Simulation summary

Task: estimate the r²SCAN+rVV10 result for MoCl5 adsorbed on a full inhibitor layer of (dimethylamino)trimethylsilane (bound by SiMe3(NMe2) + F* → C2H6N* + SiC3H9F; 2.5 per nm²), less one molecule per cell, on F-terminated amorphous HfO₂ (6.7 F nm⁻²) (cell footprint 1.19 nm²) (remark: one patch of a glass that a learned potential made; the slab has a lower form).
Answer: shortest distance from the molecule's Cl to the surface's Hf 2.63 Å, shortest distance from the molecule's Mo to the surface's O 1.91 Å, height of the precursor's Mo above the undisturbed layer's top heavy atom -0.2 Å and net Bader charge of the adsorbed molecule -0.28 e